Computed values

At the r2SCAN+rVV10 level, příbramite (CuSbSe2) (Pnma) shows a density-of-states mass of the electrons of 1.38 mₑ, an electron mass in the lightest direction of 0.35 mₑ, an electron mass in the heaviest direction of 0.73 mₑ, an electrons' distance to the next band at their edge of 0.00 eV, a density-of-states mass of the holes of 3.12 mₑ and a hole mass in the lightest direction of 1.45 mₑ.